Calculated properties

Calculations on trigonal Cl6CsTaTl (P3m1) with LDA (remark: doubtful: the cell and its end members may not have kept one structure) yield an energy of mixing from Cs2TaCl6 and Tl2TaCl6 in the P-3m1 structure of 3.785 meV/atom.